{"compound": "V3TaNb2C6", "space_group": "P-6", "method": "LDA", "remark": "doubtful: it includes the strain energy of another functional's geometry", "mixing energy relative to VTaC2 and VNbC2 in the P-6 structure [meV per atom]": 1.926}